DFT results

ωB97M-V//ωB97X-D3(BJ) gives gaseous TeMe(vinyl) (name: methyl(vinyl)tellurium) (remark: not checked against measurements) a vertical ionization energy of 7.75 eV and an adiabatic ionization energy of 7.69 eV. r2SCAN-D4//ωB97X-D3(BJ) predicts that gaseous TaHCl2 (name: dichlorohydridotantalum) (remark: not checked against measurements) has a vertical ionization energy of 8.04 eV, an adiabatic ionization energy of 7.76 eV and a vertical electron affinity of 0.94 eV.